First-principles data

At the r²SCAN level, LiV₄O₅ [Immm, No. 71] shows an enthalpy of formation of -2.37 eV per atom.
At the r2SCAN+D4 level, molybdenum(VI) tetrachloride oxide [P-1, No. 2] shows a magnitude of the lattice energy of 100.7 kJ/mol.
At the r2SCANh level, Li₂ZnSiS₄ [I-4, No. 82] shows an enthalpy of formation of -1.20 eV per atom.
According to r²SCAN, CsKFe2S4 [Cmc21] has a magnetic moment per atom of 0.00 Bohr magnetons per atom.
At the r²SCAN level, Zr4Co4Si7 [I4/mmm] shows a crystal density of 6.33 g/cc, a ΔE vs. competing phases of 10 meV atom⁻¹, a cohesion energy of 5.72 eV per atom and a DOS at E_F of 0.37 per eV per atom.
According to LDA, spinel ZnSc₂Se₄ (compare: mixture) has a DFT-LDA atomic volume of 22.37 Å^3/atom and an E_form calculated within the LDA of -1.419 eV per atom.
At the r2SCANh level, Cs₂HgGeO₄ [I-4, No. 82] shows a magnetic moment per atom of 0.00 Bohr magnetons per atom.
At the r²SCAN level, Cu₃V₄S₈ [Cm, No. 8] shows a theoretical minimum direct band gap of 0.13 eV.
At the PBE level, CuMnSI [P4/nmm, No. 129] shows a theoretical minimum direct band gap of 0.74 eV.
At the r²SCAN level, K2PtSiS4 [I4/mcm] shows a V/N of 23.2 Å^3/atom.
At the HSE06 level, CsK₂AgO₂ [I4/mmm, No. 139] shows a V/N of 24.2 Å^3/atom.
According to r²SCAN, LiMnBi [P4/nmm] has a magnetization μ_0M (r2SCAN) of 0.00 T.